Calculated properties

We ran DFT-r2SCAN on NiRuRh [Imm2] and found that its interband ε2 (0.5 eV) is 197, its interband ε2 (0.75 eV) is 136, its interband ε2 (1 eV) is 107, its interband ε2 (1.25 eV) is 91, its interband ε2 (1.5 eV) is 72 and its interband ε2 (2 eV) is 38.
When Ga4 Mn1 Y1 [Pmma, No. 51] is calculated with DFT-r2SCAN, the states at the Fermi level is 0.35 per eV per atom.